{"formula": "TiNiSi-type YbPdSb", "xc": "r²SCAN", "second-order elastic constant C44 [GPa]": 40.7, "second-order elastic constant C55 [GPa]": 35.0, "second-order elastic constant C66 [GPa]": 30.7}
{"formula": "C10H12N4O", "sg": "P2/c", "xc": "r2SCAN+rVV10", "second-order elastic constant C11 [GPa]": 31.8, "second-order elastic constant C12 [GPa]": 12.3, "second-order elastic constant C13 [GPa]": 6.4, "second-order elastic constant C22 [GPa]": 19.9, "second-order elastic constant C23 [GPa]": 8.7, "second-order elastic constant C33 [GPa]": 16.8}
{"formula": "Sc4Co3Ga", "sg": "#123", "xc": "r²SCAN", "second-order elastic constant C11 [GPa]": 178, "second-order elastic constant C12 [GPa]": 51.6, "second-order elastic constant C13 [GPa]": 56.0, "second-order elastic constant C33 [GPa]": 171, "second-order elastic constant C44 [GPa]": 68.2, "second-order elastic constant C66 [GPa]": 67.1}
{"formula": "Zr6CCl14", "sg": "#64", "xc": "r²SCAN", "second-order elastic constant C44 [GPa]": 22.9, "second-order elastic constant C55 [GPa]": 23.2, "second-order elastic constant C66 [GPa]": 12.0}
{"formula": "Ba3La7Cr7Ti3O30", "sg": "#1", "xc": "r2SCAN+U", "second-order elastic constant C44 [GPa]": 78.1, "second-order elastic constant C55 [GPa]": 98.0, "second-order elastic constant C66 [GPa]": 107, "second-order elastic constant C14 [GPa]": 0.3, "second-order elastic constant C15 [GPa]": 0.2, "second-order elastic constant C16 [GPa]": -0.4}
{"formula": "La6Sb2PSe3", "sg": "C2/m", "xc": "r2SCAN+rVV10", "second-order elastic constant C46 [GPa]": -11.0}
{"formula": "Sc6Co5Rh", "sg": "#65", "xc": "r²SCAN", "second-order elastic constant C44 [GPa]": 56.0, "second-order elastic constant C55 [GPa]": 56.1, "second-order elastic constant C66 [GPa]": 76.5}
{"formula": "C4H2F2N2O3", "sg": "#19", "xc": "r2SCAN+rVV10", "second-order elastic constant C44 [GPa]": 9.7, "second-order elastic constant C55 [GPa]": 15.6, "second-order elastic constant C66 [GPa]": 17.5}
{"formula": "UB4O8", "sg": "C2/c", "xc": "r2SCAN+U", "second-order elastic constant C11 [GPa]": 353, "second-order elastic constant C12 [GPa]": 82.3, "second-order elastic constant C13 [GPa]": 128, "second-order elastic constant C22 [GPa]": 342, "second-order elastic constant C23 [GPa]": 61.5, "second-order elastic constant C33 [GPa]": 287}
{"formula": "C9H7N5", "sg": "#2", "xc": "r2SCAN+rVV10", "second-order elastic constant C24 [GPa]": 6.4, "second-order elastic constant C25 [GPa]": 3.1, "second-order elastic constant C26 [GPa]": -3.0, "second-order elastic constant C34 [GPa]": 1.3, "second-order elastic constant C35 [GPa]": -2.2, "second-order elastic constant C36 [GPa]": 2.4}
{"formula": "AgIr2S4", "sg": "#227", "xc": "r²SCAN", "second-order elastic constant C11 [GPa]": 147, "second-order elastic constant C12 [GPa]": 98.6, "second-order elastic constant C44 [GPa]": 36.3}
{"formula": "RbPbAs", "sg": "P63mc", "xc": "r2SCAN+rVV10", "second-order elastic constant C11 [GPa]": 46.8, "second-order elastic constant C12 [GPa]": 18.0, "second-order elastic constant C13 [GPa]": 16.7, "second-order elastic constant C33 [GPa]": 36.2, "second-order elastic constant C44 [GPa]": 16.7}